Calculations on Ga9In2GeAs12 [Cm, no. 8] (close pair) with r²SCAN yield a d_min(Ge–Ge) of 3.987 Å.